{"formula": "rhombohedral Sc4Pd2AuZn", "sg": "R-3m, no. 166", "xc": "r2SCAN", "mean Bader basin volume (Sc) [Å³]": 11.2, "mean Bader basin volume (Pd) [Å³]": 26.3, "mean Bader basin volume (Au) [Å³]": 28.4, "mean Bader basin volume (Zn) [Å³]": 21.5}
{"formula": "LiTlSe2", "sg": "I-42d", "xc": "r2SCAN+rVV10 shifted to the HSE06 gap", "refractive index at long wavelengths": 2.66, "electronic permittivity": 7.09, "refractive index at 589 nm": 3.15, "birefringence at long wavelengths": 0.018, "birefringence at 589 nm": 0.047, "onset of direct absorption at 1 per μm [eV]": 1.71}
{"formula": "monoclinic Sr5Cu2Zn5", "sg": "C2/m, no. 12", "xc": "r2SCAN", "resistivity times mean free path along worst axis [×10⁻¹⁶ Ω m²]": 31.6}
{"formula": "monoclinic K2Rh2NpSe6", "sg": "C2/m, no. 12", "xc": "r2SCAN+rVV10", "mean Bader charge (K) [e]": 0.80, "mean Bader charge (Rh) [e]": 0.35, "mean Bader charge (Np) [e]": 1.83, "mean Bader charge (Se) [e]": -0.69}
{"formula": "Ac2(CN2)S2", "sg": "C2/m", "xc": "r2SCAN", "mean electron mass [m_e]": 1.20}
{"formula": "hexagonal TiPtZn", "sg": "P63/mmc, no. 194", "xc": "r2SCAN", "width of hyperbolic range [eV]": 0.00, "mean interband ε2 from 800 to 2500 nm": 53}
{"formula": "Mg2Ni3Ga2", "sg": "R-3m", "xc": "r2SCAN", "mean Bader charge (Mg) [e]": 1.57, "mean Bader charge (Ni) [e]": -1.05, "mean Bader charge (Ga) [e]": 0.01}
{"formula": "monoclinic Zr5Te", "sg": "C2/m, no. 12", "xc": "r2SCAN", "states at Fermi level with spin-orbit coupling [per eV per atom]": 0.93}
{"formula": "Ti12PdZn3", "sg": "P4/mmm", "xc": "r2SCAN", "volume [Å³/atom]": 16.2}
{"formula": "rutile-type IrO2", "xc": "r2SCAN", "unscreened plasma energy of free electrons [eV]": 3.92, "least unscreened plasma energy over polarisations [eV]": 3.20, "lowest plasmon [eV]": 8.73, "sunlight absorbed by an opaque piece [%]": 60, "daylight through a 10 nm film [%]": 79, "width of hyperbolic range [eV]": 0.00}
{"formula": "A15 Nb3Bi", "xc": "r2SCAN", "states at the Fermi level per eV per atom of its element (Nb 4d)": 0.38, "states at the Fermi level per eV per atom of its element (Bi 6s)": 0.004, "states at the Fermi level per eV per atom of its element (Bi 6p)": 0.017}
{"formula": "TlYFeCl6", "sg": "C2", "xc": "HSE06", "calculated least direct gap [eV]": 3.81, "calculated band gap with spin-orbit coupling [eV]": 3.72}